H-adsorbed diamond(100) (θ = 4.0 H/nm², clean starting surface: 2×1, symmetric dimers), cell area 1.01 nm²; r2SCAN+rVV10 (remark: r2SCAN+rVV10's magnetism here may be an artefact); ⟨q<sub>Bader</sub>⟩ before modification, surface C sites taking up 1 added H: -0.04 e; mean Bader charge of surface C bonded to 1 added H, after modification: 0.03 e; average initial length of the C–C back bonds left unbroken by the modification, for surface C atoms that bond to 1 added H: 1.469 Å; avg. C-C back bond length, modified surface, intact bonds, surface C with 1 added H: 1.559 Å
a-In–Ga–Zn–O with cation ratio In:Ga:Zn = 1:3:6, O atom (neighbours Zn at 1.93 Å (which has 3 O), Zn at 1.97 Å (4 O), Zn at 2.02 Å (4 O), Zn at 2.16 Å (4 O); 5.0 Å from the defect) at an O vacancy holding one H (charge 0; as H on metal; the missing O was bonded to 1 Ga and 3 Zn; nearest metals Ga at 1.8 Å, Zn at 2.0 Å, Zn at 2.0 Å, Zn at 2.6 Å and In at 3.3 Å); DFT (r2SCAN) (remark: not checked against measurements; a learned potential made the glass; this form is never the stable one in HSE06); A<sub>iso</sub>(¹⁷O): -59.7 MHz; smallest-magnitude principal component of the oxygen-17 hyperfine interaction: -47.6 MHz; intermediate-magnitude principal value of the ¹⁷O hyperfine tensor: -47.8 MHz; ¹⁷O hyperfine tensor eigenvalue of greatest magnitude: -83.6 MHz
Al(CH<sub>3</sub>)<sub>3</sub>Cl adsorbed on the Co (0001) facet; rev-vdW-DF2 (remark: a bond is so stretched that an adsorbate may be little more than its pieces; some starts fell apart, so it may be short-lived); minimum bond length from adsorbed-species aluminum to surface cobalt: 2.38 Å; minimum bond length from adsorbed-species carbon to surface cobalt: 2.11 Å; minimum bond length from adsorbed-species hydrogen to surface cobalt: 1.79 Å; minimum bond length from adsorbed-species chlorine to surface cobalt: 2.49 Å; d<sub>max</sub>(C-H) within the adsorbate: 1.16 Å; d(Al–C) in the adsorbate: 1.97 Å
CaAl2Ge2 [P-3m1], r2SCAN structure; hybrid DFT (HSE06) (remark: its Fermi surface is small, so slight doping could change this greatly); (ρ₀λ)_a, constant mean free path: 384 ×10⁻¹⁶ Ω m²; resistivity–mean free path product for transport along c, constant-λ approximation: 1040 ×10⁻¹⁶ Ω m²; resistivity-mean free path product ρλ in the constant-λ approximation (from the orientationally averaged conductivity): 486 ×10⁻¹⁶ Ω m²